Computed values

Crystal	Space group	System	Functional	Remark	Result
4H-CSi	-	B substituting for C adjacent to S substituting for C (BC–SC), 4H polytype, charge 0, spin 1/2, on the hexagonal site of C and the quasi-cubic site of C, about C1 symmetry, nucleus: B with 4 Si at 1.87 to 1.92 Å, part of the defect, 4.82 Å from the atom with the most spin	HSE	probably depends on the cell's size; in a test radical the isotropic part was over 25% off the all-electron value	¹¹B Fermi contact term A_iso 0.05 MHz; dipolar hyperfine coupling T of ¹¹B (A∥ = a_iso + 2T) 0.09 MHz
α-cristobalite SiO2(101) with 4.9 single silanols per nm²	-	C atom (in C13H17O4Zr; bonded to H, 2 C and Zr; C-C 1.41 to 1.42 Å, C-Zr 2.52 Å; one of 4 alike) of the adsorbed product of the step O-Zr(MeCp)2(OMe)* + O3 → O-Zr(MeCp)(OMe)(MeCpO3)* (earlier: Zr(MeCp)2Me(OMe) binds at O-H and loses Me as CH4), coverage 0.61 per nm²	HSE06 ΔSCF on r2SCAN+rVV10 geometries	not checked against measurements; the product may have lower forms	core-level C 1s binding-energy shift (relative to C bonded to H, 2 C and Zr in gaseous Zr(MeCp)2Me(OMe), a mean over 4 such atoms) 0.90 eV
Al0.25Ga0.75N coherently grown on (0001)-oriented GaN	-	Ga atom (bonded to 3 N at 1.88 Å and 1 H at 1.93 Å; bonded to the added H; 1.7 Å into the GaN from the interface at the Ga face (0001) of GaN) at interstitial H (charge +1; 0.2 Å into the Al0.25Ga0.75N from the interface at the Ga face (0001) of GaN) in a stack	PBEsol ΔSCF on HSE06 geometries	atoms' shifts narrowly missed their lab check; one small model of the interface; the alloy is an ordered stand-in	shift in the gallium 2p core-electron binding energy from its mean inside the pristine GaN 1.09 eV; initial-state (IS) core-level shift ΔEIS of Ga 2p, with the mean binding energy inside the defect-free GaN taken as zero 1.23 eV; Ga 2p final-state shift vs. the average peak position in the interior of the pristine GaN -0.14 eV
reaction AlI3* → AlI2* + I* on Al-terminated θ-CuAl2(001) precovered with 2.2 acac per nm²	-	1.83 nm² cell, acac: acetylacetonate	optB88-vdW//rev-vdW-DF2	the same calculation in rev-vdW-DF2 missed its lab check on clean surfaces' barriers; the layer has a lower arrangement that the search missed; the surface itself rearranges; the layer rearranges into a higher form than its reference, and a lower one may exist	transition-state energy relative to the gas-phase reactant -1.34 eV
1 ML H(fcc)/Ru(0001)	-	B atom (bonded to 4 H, and to 3 Ru of the surface) of intact adsorbed BH3, adsorbed at an areal density of 0.99/nm²	RPBE ΔSCF on r2SCAN+rVV10 geometries	its lab check passed, but had no case like this; a bond of the surface opens	B 1s BE (vs. EF, one-point calibration to experiment) 189.49 eV
adsorbed W(CO)6 on clean GaN(10-10)	-	undissociated, 1.01 molecules/nm²	r2SCAN+rVV10	not checked against measurements; at best metastable, as a reacted form is lower in r2SCAN+rVV10	Ead (negative values indicate attraction to the surface) -2.23 eV
amorphous multicomponent oxide with In, Ga and Zn cations in a mole ratio of 1:3:6	-	O atom (of those within 4 Å) whose 1s level changes most at an O vacancy holding one H (charge -1; with two electrons trapped on metals)	r²SCAN	such values missed their lab check; a learned potential made the glass; some sites may ionize in a larger cell; some sites aren't minima in HSE06; some sites include a lasting rearrangement of the glass; most sites are probably less stable than at charge +1	mean absolute nuclear quadrupole coupling constant C_Q of oxygen-17 across the 3 sites bonded to 1 gallium and 3 zinc neighbours 1.78 MHz; size of the quadrupole coupling C_Q of ¹⁷O, mean over the 3 sites where it's bonded to 1 In, 1 Ga and 2 Zn 2.60 MHz; average absolute quadrupolar coupling constant C_Q of O-17, 5 sites bonded to 4 Zn 2.68 MHz
tetragonal Al3Ti	I4/mmm	randomly distributed Ti_Al substitutional defects, D022 structure, 3.1 per 100 lattice sites (4% of the Al sites), ferromagnetic starting moments, static lattice, direction-averaged, two-current model with spin channels in parallel	PBEsol + Kubo-Greenwood	spin mixing could raise it; relaxed without spin	residual electrical resistivity 76.9 uOhm cm; ρ_res/c (c = defect concentration) 25 μΩ cm per % of sites
aqueous cleavage of the B-O bond of B(OH)F-OSi(OH)3 (a cluster model of borosilicate glass) by HO2⁻ (keeping its O-O bond)	-	3 additional explicit water molecules, 1 M etchant, associative mechanism	PBE0-D3(BJ)/SMD//B3LYP-D4	this method missed its lab check; the change with temperature is unreliable	per-bond log10 TST rate (rate in s⁻¹) for 1 M etchant at T = 80 °C 0.8
β-Ga2O3	-	F substituting for O adjacent to Ti substituting for Ga (FO–TiGa), charge +1, spin 1/2, on the O site with 3 Ga at a mean 1.91 Å and the Ga site with 6 O at a mean 2.00 Å, about C1 symmetry, nucleus: Ga with 6 O at 1.93 to 2.09 Å, 3.03 Å from the atom with the most spin	DD-PBE0 on HSE06 geometries	the isotropic part lacks core polarization	A_iso(⁶⁹Ga) 127 MHz; dipolar hyperfine coupling T(⁶⁹Ga) (A∥ = A_iso + 2T) 1.57 MHz
Al2O3 on the cation-terminated (001) face of In0.5Ga0.5As	-	O atom (bonded to 1 Al at 1.81 Å, 1 Ga at 1.97 Å and 1 In at 2.15 Å; 5.0 Å from the defect's centre; 0.2 Å into the amorphous Al2O3 from the interface) at an O vacancy (charge +2; at the interface) in a stack	PBEsol ΔSCF on HSE06 geometries	atoms' shifts narrowly missed their lab check; one small model of the interface; the alloy is an ordered stand-in; not converged with the cell's size	core-level shift (CLS) of O 1s from its mean binding energy inside the pristine (defect-free) amorphous Al2O3 -0.36 eV; O 1s core-level shift in the initial-state approximation, relative to the average for atoms inside the amorphous Al2O3 in the absence of the defect 1.10 eV
V_O filled by one H in amorphous In-Hf-O, In:Hf = 5:1	-	site average, EF at the conduction-band edge, referenced to ½O2 and ½H2	HISS	a learned potential made the glass; not checked against measurements	formation energy in charge state +1 3.61 eV
bixbyite In2O3	-	N substituting for O adjacent to Ti substituting for In (NO–TiIn), charge +2, C1 symmetry, local vibrational mode: the 2nd highest of 2	HSE06 at r2SCAN's lattice	its lab check passed, but had no case like this; may lie within the host's longitudinal optical band	harmonic wavenumber ν̃ 679 cm^-1
Al(N(CH3)2)2Cl/RuAl(110) (Al/Ru termination)	-	-	detailed balance with unit sticking on r2SCAN+rVV10//rev-vdW-DF2	the same calculation in rev-vdW-DF2 missed its lab check on binding energies; the slab's lower magnetic state isn't used	log10(k_des/s⁻¹) at 200 °C -15.0; log10(k_des/s⁻¹) at 300 °C -9.0; log10(k_des/s⁻¹) at 400 °C -4.7
rupture of the Si–N linkage upon OH⁻ attack on Si(NH2)3–NH2 (a molecular model of silicon nitride) in aqueous media	-	4 additional explicit water molecules, 1 M etchant, associative mechanism	r2SCAN-D4/SMD//B3LYP-D4	this method missed its lab check; the change with temperature is unreliable; ωB97M-V's Si-N barriers are far below those from measured etch rates	per-bond log10 TST rate (rate in s⁻¹) for 1 M etchant at T = 80 °C 2.9
the gas-phase dissociative electron attachment e⁻ + TiCp(NMe2) → TiCp + NMe2⁻	-	-	CCSD(T)//ωB97X-D3(BJ)	not checked against measurements; a ground state's spin is unsure	thermochemical reaction threshold ΔE(0 K) 3.33 eV